We ran HSE06 on Ca7Ge2S6 (R-3m) and found that its theoretical minimum vertical gap between the valence and conduction bands is 1.70 eV and its theoretical energy gap including spin-orbit interaction is 1.25 eV.

We ran HSE06 on Cs3LiCu2MgTe4 (C2/m) and found that its theoretical minimum vertical gap between the valence and conduction bands is 1.90 eV and its theoretical energy gap including spin-orbit interaction is 1.69 eV.

When Sr2VSbO6 (Pna21) is calculated with HSE06, the theoretical minimum vertical gap between the valence and conduction bands is 3.78 eV, the density ρ is 4.31 g/cm3 and the signed distance to the hull of all other phases (positive above) is 14 meV atom⁻¹.

We ran HSE06 on trigonal ThHf2Se6 (No. 162) and found that its theoretical minimum vertical gap between the valence and conduction bands is 2.33 eV and its theoretical energy gap including spin-orbit interaction is 1.79 eV.

We ran HSE06+D3 on orthorhombic GaI (gallium monoiodide) (No. 63) and found that its theoretical minimum vertical gap between the valence and conduction bands is 1.74 eV, its theoretical energy gap including spin-orbit interaction is 1.65 eV, its density ρ is 5.55 g/cm3 and its signed distance to the hull of all other phases (positive above) is 45 meV atom⁻¹.

We ran HSE06 on orthorhombic B3AsO6 (No. 19) and found that its theoretical minimum vertical gap between the valence and conduction bands is 6.71 eV.

We ran HSE06+D3 on HgZn2S3 (Cmc21) and found that its theoretical minimum vertical gap between the valence and conduction bands is 2.30 eV, its theoretical energy gap including spin-orbit interaction is 2.29 eV, its density ρ is 5.66 g/cm3 and its signed distance to the hull of all other phases (positive above) is 7 meV atom⁻¹.

When tetragonal AuGaTe2 (No. 122) is calculated with HSE06, the theoretical minimum vertical gap between the valence and conduction bands is 0.24 eV.